Computed values

compound  space group  case  method  remark  result
Al<sub>3</sub>InP<sub>4</sub>  No. 215  tungsten dopant on an aluminum site (W<sub>Al</sub>), ordered alloy  DD-RSH-CAM  spin-orbit coupling matters here, and is left out; less sure for a partly filled d or f shell  ε(+1/0) − E<sub>v</sub> 1.50 eV; E<sub>c</sub> − ε(+1/0) 1.05 eV; ε(0/-1) − E<sub>v</sub> 2.18 eV; E<sub>c</sub> − ε(0/-1) 0.37 eV
wurtzite AlN  -  hydrogen–titanium complex (H<sub>i</sub>–Ti<sub>Al</sub>), total magnetic moment 1 μB for q = +1 and 0 μB for q = 0, metastable configuration at q = 0  DD-r2SCAN  one charge is never the lowest (negative U); a lower electronic state was found  ε(+1/0) − E<sub>v</sub> 5.54 eV; E<sub>c</sub> − ε(+1/0) 1.11 eV
ZnGaInO<sub>4</sub>  No. 10  zinc–tungsten complex (Zn<sub>Ga</sub>–W<sub>In</sub>), ordered-cation cell, In site, coordination number 6 (O), d<sub>avg</sub> = 2.19 Å, M = 0 μB (q = +2), M = 1 μB (q = +1)  r2SCAN meta-GGA  this method missed its lab check  ε(+2/+1) − E<sub>v</sub> 1.59 eV; E<sub>c</sub> − ε(+2/+1) 0.20 eV
substitutional Zn on the Sn site adjacent to a S vacancy in freestanding single-layer 1T-SnS<sub>2</sub>  -  -  r2SCAN+rVV10  the same atoms are lower as another defect; one charge is never the lowest in HSE06 (negative U); an unsure charge correction; such values missed their lab check  ε(+2/+1) − E<sub>v</sub> 0.21 eV; E<sub>c</sub> − ε(+2/+1) 1.74 eV; Fermi-level position of the +2/+1 charge-state transition, with the vacuum level as zero -6.90 eV
HfZrO4  Pc  Ta on Hf's site next to interstitial H, net spin 0 μB at charge 0 and 1 μB at charge -1, in a metastable form at charge -1  r2SCAN meta-GGA  this method missed its lab check  ε(0/-1) − E<sub>v</sub> 4.07 eV; E<sub>c</sub> − ε(0/-1) 0.40 eV
4H-SiC  -  vacancy–magnesium complex (Vac<sub>C</sub>–Mg<sub>Si</sub>), energetically preferred configuration in each charge state  HSE06 hybrid DFT  not checked against measurements  ε(0/-1) − E<sub>v</sub> 2.25 eV; pressure dependence of the (0/-1) level above E<sub>V</sub>, d(E<sub>T</sub> − E<sub>V</sub>)/dP 1 meV/GPa; d(E<sub>C</sub> − E<sub>T</sub>)/dp, 0/-1 level 1 meV/GPa
corundum (Al<sub>2</sub>O<sub>3</sub>)  -  zirconium–zirconium complex (Zr<sub>Al</sub>–Zr<sub>Al</sub>), energetically preferred configuration in each charge state  DD-r2SCAN  the spin is unsure; not checked against measurements  ε(+1/0) − E<sub>v</sub> 6.76 eV; pressure dependence of the (+1/0) level above E<sub>V</sub>, d(E<sub>T</sub> − E<sub>V</sub>)/dP 6 meV/GPa; d(E<sub>C</sub> − E<sub>T</sub>)/dp, +1/0 level 44 meV/GPa
quartz-type GeO<sub>2</sub>  -  nitrogen–hafnium complex (N<sub>O</sub>–Hf<sub>Ge</sub>), energetically preferred configuration in each charge state  DD-r2SCAN  the pair may not be bound; its two charges lie on unlike sites or axes; not checked against measurements  ε(0/-1) − E<sub>v</sub> 5.05 eV; pressure dependence of the (0/-1) level above E<sub>V</sub>, d(E<sub>T</sub> − E<sub>V</sub>)/dP 2 meV/GPa; d(E<sub>C</sub> − E<sub>T</sub>)/dp, 0/-1 level 45 meV/GPa
ZnMgSe<sub>2</sub>  No. 115  niobium dopant on a magnesium site (Nb<sub>Mg</sub>), ordered alloy  r2SCAN+rVV10 with HSE06 band edges  less sure for a partly filled d or f shell; a charge may not be stable; an unsure finite-size correction; the host's gap may be too narrow  ε(+3/+2) − E<sub>v</sub> 0.28 eV; E<sub>c</sub> − ε(+3/+2) 2.67 eV
orthorhombic Sb2Se3  Pnma  interstitial Pt  r2SCAN+rVV10 with HSE06 band edges  a lower state may be missing; spin-orbit coupling matters here, and is left out; less sure for a partly filled d or f shell  ε(+4/+2) − E<sub>v</sub> 0.56 eV; E<sub>c</sub> − ε(+4/+2) 0.85 eV; ε(+2/0) − E<sub>v</sub> 0.57 eV; E<sub>c</sub> − ε(+2/0) 0.84 eV; ε(0/-2) − E<sub>v</sub> 0.86 eV; E<sub>c</sub> − ε(0/-2) 0.55 eV
baddeleyite (ZrO<sub>2</sub>)  -  vacancy–yttrium complex (Vac<sub>O</sub>–Y<sub>Zr</sub>), energetically preferred configuration in each charge state  r2SCAN meta-GGA  its two charges lie on unlike sites or axes; not checked against measurements  ε(+1/0) − E<sub>v</sub> 3.07 eV; pressure dependence of the (+1/0) level above E<sub>V</sub>, d(E<sub>T</sub> − E<sub>V</sub>)/dP -1 meV/GPa; d(E<sub>C</sub> − E<sub>T</sub>)/dp, +1/0 level 2 meV/GPa
hafnon (HfSiO<sub>4</sub>)  -  gold dopant on a hafnium site (Au<sub>Hf</sub>)  G0W0 from r2SCAN + r2SCAN relaxation energies  spin-orbit coupling matters here, and is left out; less sure for a partly filled d or f shell; the host's gap may be too narrow; a doubtful quasiparticle; not converged with the cell's size; not checked against measurements  ε(0/-1) − E<sub>v</sub> 1.86 eV
As2Se3  C2/m  Pb on As's site, on the 4i site with 3 Se neighbours at a mean 2.47 Å  HSE06 + a hydrogenic model with r2SCAN's band mass  spin-orbit coupling matters here, and is left out; this method missed its lab check  ε(0/-1) − E<sub>v</sub> 0.00 eV; E<sub>c</sub> − ε(0/-1) 1.02 eV
single Rh interstitial in H-free a-SiOC containing 9% C  -  averaged over the lowest-energy site in each cell  r2SCAN meta-GGA  not checked against measurements; the glass is a bond-switching model; inside a band  ε(+3/+2) − E<sub>v</sub> -0.53 eV
zincblende BAs  -  manganese in an interstitial position (Mn<sub>i</sub>)  r2SCAN with HSE06 band edges  a lower state may be missing; less sure for a partly filled d or f shell; a charge may not be stable  ε(+2/+1) − E<sub>v</sub> 0.19 eV; E<sub>c</sub> − ε(+2/+1) 1.64 eV
an extra Ir atom in amorphous La2O3  -  mean over cells' lowest sites  HSE06 on r2SCAN geometries  not checked against measurements; a learned potential made the glass; charge or spin leaves the guest in some cells; an electronic state is unsure  ε(0/-1) − E<sub>v</sub> 3.29 eV